Relaxed structures from a DFT study of these cases:
- V on Si's site with added H near the interface of nitrided SiO2 on the polar faces of 4H-SiC
- V on Si's site near the interface of nitrided SiO2 on the polar faces of 4H-SiC

They can include metastable forms and reference structures, such as a clean host or a free molecule. Learned potentials proposed many of the starting structures, and made any amorphous part.

A periodic cell (C83H4N13O62Si121V, net moment 2 μB), relaxed in r2SCAN:
284
Lattice="11.0972 0 0 -0.4268 11.089 0 -0.4669 -0.38 26.8402" pbc="T T T"
C 7.984 0.708 0.542
C 2.022 2.063 0.718
C 3.282 7.294 0.695
C 0.205 7.955 0.685
C 10.126 2.946 0.795
C 6.337 6.523 0.752
N 5 1.383 0.92
C 1.211 5.062 0.862
N 8.373 8.793 0.886
N 5.401 9.573 0.866
N 2.446 10.256 0.944
N 10.541 10.977 0.899
N 7.089 3.615 0.963
N 4.188 4.288 0.972
N 9.246 5.831 1
Si 9.727 1.142 1.309
Si 6.677 1.909 1.344
Si 5.023 7.859 1.279
Si 1.989 8.557 1.334
Si 10.044 9.295 1.296
Si 7.101 10.014 1.252
Si 1.573 0.329 1.364
Si 3.753 2.592 1.363
Si 0.759 3.336 1.427
Si 8.771 4.143 1.424
Si 5.837 4.784 1.43
Si 2.94 5.52 1.424
Si 8.045 7.083 1.4
Si 4.135 10.765 1.362
Si -0.162 6.256 1.46
C 9.682 1.141 3.215
C 6.707 1.863 3.232
C 4.99 7.779 3.195
C 1.988 8.504 3.233
C 10.124 9.246 3.212
C 7.126 10.035 3.18
C 1.574 0.384 3.253
C 3.709 2.595 3.26
C 0.741 3.338 3.294
C 8.825 4.096 3.289
C 5.852 4.836 3.295
C 2.879 5.569 3.289
C -0.123 6.293 3.308
C 7.976 7.064 3.273
C 4.138 10.741 3.252
Si 8.833 10.493 3.842
Si 6.276 0.148 3.872
Si 3.279 0.873 3.898
Si 0.3 1.607 3.891
Si 8.402 2.362 3.88
Si 5.427 3.097 3.889
Si 2.45 3.836 3.908
Si 10.539 4.569 3.913
Si 7.552 5.336 3.916
Si 4.579 6.069 3.903
Si 1.586 6.789 3.902
Si 9.686 7.542 3.898
Si 6.696 8.304 3.857
Si 3.708 9.011 3.862
Si 0.72 9.749 3.881
C 8.832 10.486 5.747
C 6.279 0.146 5.771
C 3.282 0.876 5.802
C 0.301 1.609 5.793
C 8.405 2.363 5.77
C 5.436 3.103 5.773
C 2.445 3.841 5.789
C 10.538 4.58 5.787
C 7.552 5.333 5.797
C 4.576 6.069 5.792
C 1.582 6.79 5.789
C 9.683 7.538 5.781
C 6.691 8.289 5.768
C 3.71 9.008 5.768
C 0.726 9.748 5.79
Si 1.579 0.377 6.442
Si 9.675 1.122 6.379
Si 6.704 1.869 6.409
Si 3.737 2.613 6.391
Si 0.725 3.353 6.389
Si 8.826 4.093 6.401
Si 5.849 4.831 6.417
Si 2.872 5.566 6.415
Si -0.134 6.31 6.405
Si 7.974 7.056 6.414
Si 4.992 7.79 6.419
Si 2.006 8.507 6.409
Si 10.108 9.255 6.397
Si 7.127 10.005 6.404
Si 4.15 10.734 6.4
C 9.662 1.127 8.246
C 6.698 1.873 8.301
C 3.757 2.622 8.253
C 0.714 3.369 8.255
C 8.822 4.098 8.275
C 5.848 4.832 8.307
C 2.874 5.561 8.298
C -0.14 6.32 8.284
C 7.975 7.05 8.309
C 4.99 7.784 8.315
C 2.003 8.491 8.294
C 10.105 9.246 8.277
C 7.131 10.001 8.302
C 4.164 10.733 8.285
C 1.583 0.376 8.397
Si 2.053 2.191 8.845
Si 10.88 -0.124 8.909
Si 7.971 0.642 8.937
Si 4.991 1.374 8.934
Si 10.088 2.849 8.861
Si 7.126 3.601 8.935
Si 1.154 5.112 8.896
Si 9.262 5.814 8.932
Si 6.271 6.553 8.948
Si 0.288 8.032 8.947
Si 8.407 8.77 8.946
Si 2.502 10.17 8.932
Si 4.151 4.335 8.953
Si 3.287 7.273 8.964
Si 5.431 9.5 8.955
C 2.095 2.296 10.651
C 10.083 2.848 10.714
C 10.791 -0.139 10.757
V 1.591 0.404 10.804
C 7.957 0.653 10.838
C 4.975 1.373 10.838
C 7.133 3.606 10.833
C 1.148 5.139 10.764
C 9.265 5.811 10.837
C 6.274 6.552 10.846
C 8.407 8.765 10.845
C 2.565 10.097 10.789
C 4.167 4.343 10.867
C 3.282 7.252 10.875
C 0.278 8.038 10.861
C 5.44 9.488 10.86
Si 0.722 3.371 11.169
Si 9.683 1.156 11.441
Si 6.68 1.884 11.447
Si 8.859 4.073 11.438
Si 7.981 7.05 11.447
Si 3.704 2.625 11.477
Si 5.868 4.836 11.485
Si 2.845 5.536 11.497
Si -0.13 6.302 11.491
Si 4.985 7.758 11.501
Si 1.993 8.486 11.502
Si 10.104 9.284 11.489
Si 7.131 10.005 11.465
Si 4.155 10.721 11.479
H 1.511 0.318 12.739
C 0.733 3.309 12.899
C 9.724 1.179 13.346
C 6.676 1.893 13.322
C 7.993 7.063 13.317
C 3.677 2.611 13.402
C 8.896 4.059 13.361
C 5.899 4.839 13.402
C 2.821 5.506 13.439
C -0.134 6.263 13.449
C 4.964 7.731 13.429
C 1.959 8.496 13.401
C 10.118 9.319 13.414
C 7.115 10.018 13.358
C 4.128 10.72 13.385
C 1.569 0.424 13.84
Si 8.402 2.367 13.933
Si 2.203 3.745 13.912
Si -0.382 4.399 13.905
Si 7.654 5.335 13.937
Si 6.261 0.168 13.966
Si 0.32 1.875 13.988
Si 5.422 3.137 14.006
Si 9.669 7.585 13.978
Si 6.695 8.271 13.986
Si 3.677 8.985 13.958
Si 8.81 10.561 13.962
Si 3.361 0.902 14.097
Si 4.548 5.97 14.065
Si 1.56 6.728 14.1
Si 0.703 9.706 14.181
C 0.705 3.354 15.226
H 6.709 8.265 15.468
O 8.406 2.202 15.576
O 7.937 5.444 15.555
O 3.477 8.925 15.585
O 8.586 10.747 15.604
N 6.334 0.418 15.713
O 3.692 0.988 15.709
O 4.55 5.688 15.709
N 9.504 7.758 15.697
N 5.407 3.122 15.77
N 1.624 6.759 15.887
N 0.736 9.373 15.906
Si 7.955 0.763 16.212
Si 5.118 1.489 16.337
H 0.681 3.353 16.315
Si 2.143 8.387 16.34
Si 8.976 6.302 16.451
Si 5.012 4.507 16.746
O 10.34 5.419 16.73
Si -0.633 8.732 16.759
Si 0.602 6.217 17.205
O 6.113 5.179 17.741
O 7.947 0.878 17.792
O 3.908 3.93 17.833
O 8.221 6.764 17.774
O 0.017 7.636 17.777
O 2.621 8.34 17.86
O 9.736 9.651 17.875
O 4.982 1.553 17.955
Si 6.87 6.354 18.546
O 1.159 5.617 18.63
O 5.957 7.684 18.702
O 0.291 0.625 18.821
Si 4.011 2.597 18.766
O 2.544 1.949 18.945
Si 10.008 10.462 19.241
Si 7.629 0.397 19.293
O 6.04 10.346 19.335
Si 2.481 8.82 19.383
O 2.072 10.383 19.352
Si 1.739 0.71 19.554
O 9.013 -0.215 19.821
Si 5.545 8.844 19.758
O 7.428 5.817 19.958
Si 0.682 6.353 20.041
O 3.958 8.78 20.029
O 10.14 6.21 20.132
O 1.442 7.809 20.122
O 7.398 1.744 20.151
O 4.603 2.84 20.241
O -0.377 9.798 20.577
Si 8.8 5.524 20.767
O 8.919 3.896 20.88
O 1.442 0.846 21.156
O 6.249 8.449 21.151
Si 7.909 2.715 21.356
O 1.187 5.623 21.404
Si 5.116 2.629 21.755
Si 0.217 10.674 21.832
O 6.539 3.391 21.922
O 5.423 1.081 22.152
O 8.571 6.147 22.232
O 7.605 10.426 22.174
O 8.643 1.841 22.51
Si 6.611 9.209 22.514
O 10.536 0.069 22.77
O 3.976 3.127 22.77
O 1.263 9.905 22.805
Si 8.978 0.335 23.008
Si 1.286 5.778 23.005
O 5.305 9.814 23.243
O 2.34 6.922 23.442
Si 5.276 0.242 23.53
Si 7.723 6.614 23.503
O 7.331 8.168 23.474
O 1.821 4.376 23.579
O 6.389 5.709 23.664
O -0.107 6.135 23.732
O 3.718 0.228 23.878
Si 3.179 3.666 24.056
Si 2.035 10.36 24.163
O 8.634 0.017 24.576
O 4.582 7.322 24.692
O 6.145 0.869 24.768
O 4.196 4.685 24.795
Si 5.292 5.868 24.829
O 8.627 6.532 24.82
Si 2.985 7.525 24.788
O 2.568 9.06 24.936
O 1.501 0.132 25.128
O 2.65 2.531 25.081
Si 10.121 6.055 25.095
O -0.056 2.161 25.206
O 8.267 2.374 25.345
Si 7.603 0.869 25.509
O 9.984 4.471 25.458
Si 1.419 1.653 25.684
Si 9.733 2.914 25.817
O 2.52 6.704 26.118
O -0.29 7.153 26.115
O 6.132 5.876 26.203
H 0.791 4.684 26.612

A periodic cell (C83H4N13O62Si121V, charge -1, net moment 3 μB), relaxed in r2SCAN:
284
Lattice="11.0972 0 0 -0.4268 11.089 0 -0.4669 -0.38 26.8402" pbc="T T T"
C 7.989 0.713 0.539
C 2.028 2.07 0.712
C 3.29 7.299 0.692
C 0.212 7.962 0.683
C 10.132 2.951 0.792
C 6.342 6.53 0.752
N 5.008 1.39 0.914
C 1.218 5.071 0.857
N 8.379 8.799 0.88
N 5.409 9.578 0.86
N 2.453 10.262 0.935
N 10.547 10.983 0.891
N 7.097 3.622 0.96
N 4.196 4.298 0.964
N 9.254 5.839 0.995
Si 9.733 1.147 1.309
Si 6.684 1.916 1.347
Si 5.03 7.866 1.283
Si 1.998 8.564 1.331
Si 10.049 9.302 1.296
Si 7.107 10.018 1.255
Si 1.58 0.335 1.363
Si 3.762 2.601 1.361
Si 0.766 3.345 1.424
Si 8.778 4.15 1.427
Si 5.844 4.791 1.432
Si 2.947 5.527 1.425
Si 8.052 7.09 1.402
Si 4.143 10.771 1.361
Si -0.155 6.264 1.463
C 1.582 0.391 3.244
C 9.687 1.147 3.207
C 6.715 1.87 3.231
C 4.997 7.787 3.195
C 1.997 8.511 3.224
C 10.13 9.253 3.205
C 7.133 10.042 3.179
C 4.147 10.747 3.243
C 3.717 2.605 3.251
C 0.748 3.348 3.285
C 8.833 4.103 3.288
C 5.859 4.845 3.292
C 2.886 5.578 3.287
C -0.116 6.303 3.308
C 7.983 7.072 3.272
Si 8.841 10.501 3.846
Si 6.282 0.154 3.876
Si 3.291 0.882 3.89
Si 0.305 1.617 3.885
Si 8.411 2.368 3.885
Si 5.434 3.105 3.891
Si 2.458 3.844 3.909
Si 10.548 4.578 3.916
Si 7.56 5.344 3.919
Si 4.586 6.077 3.906
Si 1.595 6.799 3.906
Si 9.694 7.553 3.904
Si 6.703 8.312 3.862
Si 3.714 9.02 3.865
Si 0.726 9.753 3.876
C 8.841 10.495 5.747
C 6.285 0.153 5.771
C 3.296 0.887 5.777
C 0.306 1.622 5.77
C 8.417 2.369 5.772
C 5.446 3.112 5.769
C 2.453 3.85 5.784
C 10.547 4.59 5.785
C 7.561 5.343 5.796
C 4.583 6.078 5.79
C 1.591 6.802 5.79
C 9.691 7.552 5.784
C 6.698 8.298 5.768
C 3.716 9.017 5.767
C 0.732 9.751 5.768
Si 1.588 0.385 6.411
Si 9.694 1.128 6.391
Si 6.714 1.876 6.412
Si 3.745 2.616 6.391
Si 0.733 3.358 6.392
Si 8.836 4.101 6.404
Si 5.857 4.84 6.42
Si 2.878 5.576 6.419
Si -0.125 6.321 6.411
Si 7.983 7.067 6.42
Si 4.997 7.8 6.423
Si 2.011 8.524 6.421
Si 10.122 9.272 6.411
Si 7.136 10.014 6.41
Si 4.15 10.745 6.41
C 3.763 2.624 8.245
C 1.594 0.39 8.293
C 9.69 1.126 8.259
C 6.712 1.879 8.298
C 0.725 3.371 8.252
C 8.83 4.108 8.273
C 5.854 4.841 8.305
C 2.88 5.575 8.297
C -0.132 6.33 8.285
C 7.985 7.064 8.31
C 4.995 7.794 8.313
C 2.008 8.519 8.305
C 10.124 9.273 8.292
C 7.137 10.01 8.302
C 4.154 10.742 8.293
Si 2.053 2.147 8.838
Si -0.128 -0.093 8.946
Si 7.992 0.648 8.937
Si 4.999 1.379 8.929
Si 10.099 2.854 8.861
Si 7.134 3.609 8.933
Si 1.162 5.113 8.895
Si 9.27 5.824 8.933
Si 6.277 6.565 8.948
Si 4.151 4.338 8.95
Si 3.286 7.295 8.969
Si 0.297 8.046 8.954
Si 8.425 8.789 8.954
Si 5.429 9.513 8.955
Si 2.452 10.235 8.964
C 2.114 2.343 10.612
C 10.088 2.859 10.712
C 10.878 -0.11 10.798
C 7.972 0.657 10.835
C 4.989 1.379 10.826
C 7.139 3.612 10.828
C 1.149 5.157 10.763
C 9.27 5.819 10.836
C 6.283 6.564 10.845
C 2.517 10.152 10.813
C 4.182 4.361 10.861
C 3.281 7.269 10.88
C 0.281 8.046 10.866
C 8.424 8.777 10.852
C 5.444 9.496 10.855
Si 0.735 3.384 11.146
V 1.647 0.581 11.413
Si 9.707 1.151 11.428
Si 6.687 1.884 11.435
Si 3.711 2.631 11.443
Si 8.865 4.077 11.43
Si 7.99 7.063 11.444
Si 5.876 4.846 11.476
Si 2.852 5.55 11.485
Si -0.125 6.317 11.484
Si 4.986 7.769 11.493
Si 1.987 8.534 11.496
Si 10.136 9.319 11.488
Si 7.137 10.009 11.457
Si 4.13 10.723 11.453
H 1.05 -0.04 12.91
C 0.735 3.296 12.884
C 9.717 1.178 13.348
C 6.672 1.89 13.313
C 7.993 7.06 13.319
C 3.672 2.613 13.379
C 8.895 4.056 13.356
C 5.899 4.835 13.396
C 2.822 5.503 13.431
C -0.134 6.259 13.446
C 4.965 7.728 13.427
C 1.956 8.492 13.42
C 10.12 9.312 13.442
C 7.115 10.017 13.354
C 4.126 10.705 13.369
Si 6.25 0.161 13.947
C 1.52 0.398 13.853
Si 8.395 2.363 13.924
Si 2.207 3.739 13.892
Si -0.38 4.394 13.887
Si 7.652 5.329 13.927
Si 3.328 0.882 14.019
Si 0.311 1.873 13.997
Si 5.411 3.131 13.988
Si 9.668 7.578 13.98
Si 6.695 8.272 13.979
Si 3.676 8.978 13.959
Si 8.807 10.557 13.966
Si 4.549 5.966 14.055
Si 1.562 6.718 14.093
Si 0.702 9.672 14.245
C 0.711 3.362 15.214
H 6.713 8.267 15.463
O 3.662 0.977 15.649
O 8.385 2.202 15.572
O 7.926 5.428 15.553
O 3.485 8.898 15.595
O 8.569 10.746 15.609
N 6.313 0.41 15.699
O 4.551 5.685 15.705
N 9.512 7.727 15.709
N 5.386 3.109 15.758
N 1.622 6.723 15.894
N 0.747 9.33 15.962
Si 7.931 0.761 16.197
Si 5.079 1.47 16.297
H 0.688 3.363 16.303
Si 8.97 6.273 16.45
Si 2.16 8.342 16.35
Si 4.999 4.492 16.731
O 10.328 5.385 16.746
Si -0.63 8.686 16.783
Si 0.598 6.178 17.205
O 6.093 5.158 17.745
O 7.925 0.872 17.783
O 3.892 3.916 17.823
O 8.209 6.737 17.773
O 0.01 7.587 17.805
O 4.94 1.523 17.921
O 2.641 8.28 17.874
O 9.724 9.604 17.893
Si 6.856 6.334 18.54
O 1.157 5.58 18.637
Si 3.989 2.574 18.738
O 5.944 7.668 18.705
O 0.272 0.599 18.818
O 2.519 1.929 18.926
Si 9.991 10.437 19.243
Si 7.614 0.385 19.278
O 6.025 10.333 19.331
O 2.053 10.352 19.327
Si 2.477 8.792 19.38
Si 1.726 0.683 19.534
O 8.995 -0.228 19.814
Si 5.535 8.831 19.756
O 7.413 5.808 19.959
Si 0.674 6.333 20.033
O 3.949 8.774 20.043
O 7.382 1.729 20.144
O 10.131 6.191 20.131
O 1.436 7.789 20.128
O 4.584 2.804 20.218
O -0.396 9.784 20.588
Si 8.788 5.512 20.761
O 8.903 3.883 20.872
O 1.446 0.824 21.14
O 6.246 8.443 21.149
Si 7.889 2.704 21.344
O 1.175 5.607 21.403
Si 5.097 2.615 21.733
Si 0.21 10.668 21.83
O 6.517 3.385 21.899
O 5.415 1.073 22.148
O 8.569 6.132 22.229
O 7.613 10.412 22.172
O 8.619 1.835 22.504
Si 6.612 9.201 22.511
O 3.957 3.122 22.746
O 10.534 0.086 22.763
O 1.252 9.901 22.808
Si 8.973 0.335 23.005
Si 1.279 5.774 23.002
O 5.311 9.812 23.243
O 2.333 6.92 23.433
Si 5.277 0.238 23.53
Si 7.725 6.603 23.501
O 7.329 8.156 23.468
O 1.816 4.375 23.582
O 6.394 5.694 23.663
O -0.112 6.136 23.729
O 3.718 0.219 23.874
Si 3.176 3.66 24.044
Si 2.031 10.356 24.163
O 8.632 0.015 24.573
O 4.582 7.314 24.659
O 6.148 0.871 24.762
O 4.201 4.674 24.776
Si 5.291 5.862 24.823
O 8.628 6.531 24.818
Si 2.986 7.519 24.779
O 2.569 9.054 24.928
O 1.5 0.131 25.125
O 2.653 2.523 25.066
Si 10.122 6.056 25.099
O -0.053 2.162 25.201
O 8.273 2.372 25.338
Si 7.605 0.87 25.512
O 9.986 4.471 25.451
Si 1.421 1.653 25.684
Si 9.736 2.915 25.818
O 2.537 6.699 26.112
O -0.286 7.157 26.11
O 6.124 5.885 26.198
H 0.798 4.696 26.608

A periodic cell (C83H4N13O62Si121V, charge -3, net moment 3 μB), relaxed in r2SCAN:
284
Lattice="11.0972 0 0 -0.4268 11.089 0 -0.4669 -0.38 26.8402" pbc="T T T"
C 7.986 0.701 0.538
C 2.016 2.06 0.716
C 3.283 7.292 0.7
C 0.204 7.95 0.691
C 10.12 2.947 0.797
C 6.335 6.52 0.761
N 4.995 1.389 0.906
C 1.214 5.058 0.858
N 8.366 8.793 0.887
N 5.399 9.561 0.853
N 2.448 10.252 0.935
N 10.541 10.97 0.892
N 7.084 3.608 0.963
N 4.186 4.291 0.966
N 9.247 5.829 0.993
Si 9.723 1.141 1.307
Si 5.022 7.856 1.287
Si 1.992 8.554 1.339
Si 10.04 9.291 1.303
Si 7.087 10.023 1.266
Si 1.57 0.321 1.371
Si 6.677 1.888 1.36
Si 3.752 2.592 1.363
Si 0.753 3.337 1.43
Si 8.768 4.135 1.438
Si 5.838 4.782 1.439
Si 2.94 5.521 1.432
Si 8.046 7.083 1.409
Si 4.151 10.765 1.372
Si -0.162 6.248 1.471
C 1.575 0.382 3.247
C 9.679 1.134 3.21
C 6.706 1.863 3.241
C 4.991 7.779 3.2
C 1.991 8.499 3.229
C 10.123 9.24 3.207
C 7.127 10.032 3.186
C 4.14 10.738 3.249
C 3.71 2.594 3.252
C 0.742 3.337 3.29
C 8.826 4.092 3.295
C 5.85 4.835 3.297
C 2.877 5.567 3.292
C -0.126 6.293 3.314
C 7.973 7.058 3.276
Si 8.836 10.485 3.85
Si 6.275 0.146 3.867
Si 3.286 0.87 3.891
Si 0.298 1.603 3.884
Si 8.402 2.359 3.882
Si 5.429 3.095 3.897
Si 2.453 3.832 3.913
Si 10.539 4.568 3.914
Si 7.552 5.33 3.919
Si 4.58 6.066 3.906
Si 1.586 6.789 3.903
Si 9.683 7.543 3.905
Si 6.703 8.303 3.866
Si 3.707 9.014 3.866
Si 0.721 9.742 3.873
C 6.282 0.141 5.773
C 3.295 0.876 5.78
C 0.303 1.61 5.77
C 8.416 2.355 5.773
C 5.438 3.098 5.779
C 2.45 3.837 5.789
C 10.546 4.575 5.788
C 7.557 5.329 5.799
C 4.581 6.068 5.793
C 1.589 6.789 5.79
C 9.688 7.539 5.787
C 6.696 8.287 5.772
C 3.714 9.006 5.77
C 0.73 9.738 5.766
C 8.839 10.484 5.752
Si 1.585 0.372 6.406
Si 9.693 1.116 6.395
Si 6.711 1.863 6.413
Si 3.735 2.603 6.406
Si 0.731 3.342 6.398
Si 8.833 4.087 6.404
Si 5.852 4.827 6.425
Si 2.876 5.563 6.421
Si -0.128 6.306 6.409
Si 7.98 7.054 6.42
Si 4.995 7.789 6.426
Si 2.008 8.512 6.419
Si 10.12 9.261 6.412
Si 7.132 10.005 6.412
Si 4.147 10.734 6.414
C 1.587 0.369 8.278
C 9.688 1.114 8.264
C 6.709 1.868 8.298
C 3.745 2.607 8.267
C 0.725 3.351 8.259
C 8.826 4.095 8.275
C 5.847 4.826 8.311
C 2.878 5.56 8.299
C -0.134 6.313 8.284
C 7.98 7.051 8.311
C 4.992 7.784 8.316
C 2.005 8.504 8.302
C 10.121 9.261 8.293
C 7.13 10 8.305
C 4.147 10.731 8.3
Si 7.99 0.638 8.941
Si 4.997 1.37 8.943
Si 2.035 2.105 8.87
Si 10.098 2.843 8.865
Si 7.13 3.595 8.937
Si 1.16 5.096 8.896
Si 9.267 5.811 8.932
Si 8.419 8.78 8.95
Si -0.122 -0.101 8.953
Si 4.144 4.318 8.968
Si 6.272 6.551 8.951
Si 3.285 7.281 8.966
Si 0.294 8.031 8.951
Si 5.421 9.506 8.968
Si 2.438 10.225 8.965
C 2.064 2.225 10.662
C 10.085 2.849 10.714
C 10.892 -0.115 10.794
C 7.974 0.649 10.837
C 5.008 1.374 10.828
C 7.14 3.604 10.832
C 1.153 5.131 10.761
C 9.27 5.808 10.834
C 6.279 6.548 10.846
C 8.416 8.77 10.844
C 2.497 10.129 10.81
C 4.163 4.32 10.873
C 3.285 7.251 10.873
C 0.279 8.027 10.861
C 5.429 9.495 10.866
Si 0.739 3.348 11.151
Si 9.717 1.137 11.425
Si 6.69 1.875 11.443
Si 8.867 4.067 11.431
Si 7.989 7.053 11.438
Si 3.669 2.549 11.496
Si 5.86 4.824 11.476
Si 2.855 5.527 11.486
Si -0.122 6.297 11.48
Si 4.988 7.765 11.491
Si 1.993 8.5 11.487
Si 10.128 9.309 11.471
Si 7.126 10.005 11.456
Si 4.093 10.747 11.494
V 1.65 0.457 11.636
H 3.179 0.88 12.187
C 0.748 3.299 12.888
C 9.727 1.178 13.337
C 6.685 1.888 13.325
C 8.006 7.06 13.313
C 3.704 2.664 13.446
C 8.905 4.057 13.357
C 5.915 4.839 13.399
C 2.825 5.514 13.431
C -0.129 6.258 13.44
C 4.975 7.721 13.424
C 1.967 8.498 13.403
C 10.128 9.313 13.41
C 7.133 10.013 13.355
C 4.167 10.691 13.414
C 1.556 0.426 13.827
Si 8.415 2.36 13.918
Si 2.218 3.748 13.907
Si -0.367 4.384 13.889
Si 7.664 5.332 13.92
Si 8.83 10.56 13.944
Si 6.271 0.153 13.961
Si 3.323 0.893 14.018
Si 0.363 1.829 13.974
Si 5.43 3.141 14.004
Si 4.555 5.965 14.046
Si 9.685 7.588 13.958
Si 6.705 8.27 13.97
Si 3.692 8.982 13.954
Si 1.566 6.734 14.075
Si 0.72 9.767 14.15
C 0.715 3.37 15.211
H 6.721 8.258 15.455
O 8.426 2.204 15.572
O 7.933 5.442 15.552
O 3.498 8.882 15.59
O 8.606 10.741 15.599
N 6.36 0.409 15.718
O 3.719 0.989 15.673
O 4.559 5.679 15.704
N 9.517 7.745 15.69
N 5.451 3.116 15.781
N 1.62 6.742 15.883
N 0.746 9.359 15.902
Si 7.977 0.762 16.188
Si 5.124 1.474 16.305
H 0.689 3.376 16.301
Si 2.142 8.375 16.312
Si 8.977 6.298 16.434
Si 5.023 4.493 16.725
Si -0.614 8.721 16.738
O 10.327 5.408 16.755
Si 0.599 6.209 17.187
O 6.104 5.175 17.75
O 7.984 0.877 17.78
O 3.917 3.923 17.827
O 8.219 6.764 17.764
O 0.015 7.624 17.782
O 2.616 8.326 17.849
O 4.987 1.534 17.941
O 9.745 9.631 17.872
Si 6.869 6.354 18.526
O 1.155 5.611 18.629
Si 4.018 2.579 18.734
O 5.955 7.687 18.695
O 0.28 0.625 18.819
O 2.542 1.944 18.931
Si 10.006 10.45 19.227
Si 7.639 0.394 19.265
O 6.043 10.349 19.32
O 2.063 10.379 19.345
Si 2.477 8.815 19.358
Si 1.734 0.709 19.534
Si 5.542 8.85 19.74
O 9.011 -0.232 19.818
O 7.42 5.828 19.951
Si 0.676 6.359 20.022
O 3.954 8.789 20.014
O 7.403 1.737 20.135
O 10.131 6.217 20.13
O 1.445 7.811 20.121
O 4.596 2.814 20.225
O -0.378 9.798 20.573
Si 8.791 5.527 20.756
O 8.909 3.896 20.864
O 1.44 0.851 21.14
O 6.241 8.458 21.139
Si 7.902 2.71 21.339
O 1.17 5.632 21.395
Si 5.108 2.616 21.738
Si 0.217 10.681 21.821
O 6.53 3.386 21.899
O 5.43 1.075 22.147
O 8.562 6.136 22.226
O 7.61 10.42 22.17
O 8.636 1.839 22.493
Si 6.61 9.207 22.506
O 10.532 0.079 22.755
O 3.968 3.116 22.753
O 1.264 9.918 22.794
Si 8.974 0.338 23.009
Si 1.27 5.781 22.998
O 5.307 9.813 23.236
O 2.313 6.932 23.436
Si 5.286 0.243 23.534
Si 7.719 6.601 23.503
O 7.325 8.155 23.455
O 1.822 4.377 23.55
O 6.388 5.694 23.662
O -0.124 6.122 23.727
O 3.723 0.233 23.864
Si 3.17 3.659 24.044
Si 2.037 10.369 24.158
O 8.632 0.012 24.569
O 4.572 7.311 24.629
O 6.159 0.866 24.759
O 4.192 4.677 24.769
Si 5.284 5.864 24.826
O 8.626 6.53 24.813
Si 2.98 7.524 24.781
O 2.58 9.065 24.91
O 1.498 0.138 25.11
O 2.632 2.527 25.056
Si 10.117 6.046 25.109
O -0.063 2.154 25.197
O 8.271 2.366 25.331
O 9.976 4.459 25.439
Si 7.613 0.862 25.533
Si 1.409 1.653 25.698
Si 9.731 2.906 25.833
O 2.532 6.708 26.108
O -0.291 7.147 26.108
O 6.11 5.892 26.197
H 0.796 4.685 26.609
